[r2SCAN meta-GGA] Rb2CdZn2GeTe6 (space group C2/c, monoclinic), (001) surface: ionization potential = 4.37 eV
[r2SCAN meta-GGA] BiO2 (space group Fm-3m): bulk modulus = 157 GPa
[r2SCAN meta-GGA] SrGe3Si4 (space group P-3m1, trigonal): formation energy = -0.16 eV/atom
[r²SCAN+rVV10] SrCaIn4Sb2As2 (space group P21/m, monoclinic), (110) surface: work function = 3.69 eV
[r2SCAN meta-GGA] Pt2ThSe4 (platinum thorium selenide) (space group P4/mnc, tetragonal): shear modulus = 33 GPa, Young's modulus = 86 GPa
[r²SCAN+rVV10] intermetallic BaAu2Ga2 (space group I4/mmm, tetragonal), (103) surface: work function = 3.53 eV
[r2SCAN meta-GGA] MgGe2O5 (space group Pnma, orthorhombic): bulk modulus = 69 GPa
[DD-RSH-CAM with spin-orbit coupling] RbK3Ta4O12 (rubidium potassium tantalum oxide) (space group Im-3m, cubic): calculated band gap = 4.53 eV
[Ziman's formula (on r²SCAN's electron-phonon coupling, with PBEsol's spin-orbit correction)] Ti2PTe2 (space group R-3m, rhombohedral), spin-orbit: if heavy: rise of the phonon-limited resistivity with temperature at 300 K in r2SCAN, with any correction for spin-orbit coupling = 0.379 % per K
[r²SCAN+rVV10] Be3Al9C3N7 (space group R3m, rhombohedral): formation energy = -1.13 eV/atom
[r²SCAN+U] Y2Cu12MgO16 (yttrium copper magnesium oxide) (space group Fm-3, cubic): magnetic moment = 0.00 μB/atom
[Boltzmann equation in the hybrid HSE06] BaW6Br3Cl11 (space group P1): share of the lattice thermal conductivity that is tunnelling between modes at 300 K by the Boltzmann equation in HSE06 = 39.48 %, ratio of the best direction's lattice thermal conductivity to the worst's at 300 K by the Boltzmann equation in HSE06 = 1.14, lattice thermal conductivity in its worst direction at 300 K by the Boltzmann equation in HSE06 = 0.26 W/(m K), mean width of the phonons, as a share of their frequency, at 300 K by the Boltzmann equation in HSE06 = 3.76 %, mean lattice thermal conductivity in HSE06 at 300 K = 0.29 W/(m K)
[r²SCAN+rVV10] InSiPS (space group R3m, rhombohedral): magnetic moment = 0.00 μB/atom
[r2SCAN meta-GGA] InTe (space group Fm-3m): least plasma energy over polarisations = 6.64 eV, ratio of the second-greatest to the greatest of the three principal plasma energies = 1, share of sunlight that a flat surface absorbs = 39 %, transmittance of daylight through a film 10 nm thick = 25 %, plasmonic quality −ε1/ε2 at 633 nm = 0.00, reflectance at 633 nm = 32 %
[r2SCAN meta-GGA] ScNiC2 (scandium nickel carbide) (space group P4/nmm, tetragonal): density = 5.22 g/cm³, energy above competing phases = 19 meV/atom, cohesive energy = 6.35 eV/atom, states at Fermi level = 0.42 per eV per atom
[HSE06 hybrid DFT] Be2SiON2 (space group I-4m2, tetragonal): formation energy = -1.80 eV/atom